Computed values

According to r2SCAN, the (11-20) surface of TaMo6 [R-3] (11.8 Å film) has a computed band-gap energy of 0.00 eV.
According to SevenNet-l3i5 (machine-learned potential), Zn substituting for Ga (site 1 of 3) in GaAlAsSb [Cm] (1 in 9) has an energy of substitution of -0.06 eV.
According to PBEsol, tetragonal V4CrMn(110) [P4/mmm] (6.1 Å thin film) has an electron work function of 4.83 eV.
According to HSE06, a film with its surfaces parallel to the (100) planes of CaAuGa (~8 Å thick, indexed on the ordered crystal's axes) has a computed band-gap energy of 0.00 eV.
According to PBEsol, tetragonal Na2CdTiO4 [I-4] has a volume per atom of 14.9 Å^3/atom.
According to r2SCAN, a Na atom occupying a Sc lattice site in monoclinic wolframite ScNbO<sub>4</sub> (site fraction 1/4) has a total spin magnetic moment of the cell of 2 μ_B and a largest on-site spin moment of 0.734 μ_B.
According to HSE06, a neutral Bi vacancy in CaMn2Bi2 [P-3m1] (30-atom cell, from the pure elements) (remark: doubtful: it includes the strain energy of another functional's geometry) has a ΔEf of 3.06 eV.
At the r2SCAN level, orthorhombic Ru3Ir(100) [Pmmn] (4.3 Å thin film) shows an electron work function of 5.08 eV.
At the r2SCAN level, Pd substituting for Co in CoPt6In [Pmmm] (1 in 4) shows an electronic density of states near the Fermi level (within about 0.4 eV) of 0.830 states/eV per atom, a spin polarization P close to the Fermi level of -0.31 %, a total spin magnetic moment of the cell of 3.079 μ_B and a largest on-site spin moment of 2.380 μ_B.
At the rVV10 level, the neutral point defect Mo_V (next to 6 S) in trigonal Mo2V2S7Se [P3m1] (36-atom simulation cell, with respect to the elemental phases) shows a ΔEf of 0.26 eV.
According to HSE06, the point defect Sn_Bi in monoclinic ScPb2BiO6 [P21/c] (1 in every 4 substituted) has a computed maximum gap around the Fermi energy of 2.242 eV and a computed energy gap between occupied and unoccupied states of 0.000 eV.
According to rVV10, a freestanding sheet of monoclinic C3N2H4I [C2/m] (1L) has an electron affinity of 3.19 eV.
According to AK13, monoclinic strontium metaantimonate (SrSb2O6) [C2/m] has an electron band mass of 0.64 m_e.
According to r2SCAN+SOC, tetragonal Ti2TaGe [P4/mmm] has a volume per atom of 16.3 Å^3/atom.
According to PBEsol, tetragonal BaCaAu2 [P4/mmm] has a minimum optical phonon frequency ω_min at the Γ point (imaginary modes negative) of 59.22 cm-1.
At the DD-RSH-CAM+SOC level, monoclinic TaS4 [C2/c] shows a computed maximum gap around the Fermi energy of 1.471 eV and a computed energy gap between occupied and unoccupied states of 1.471 eV.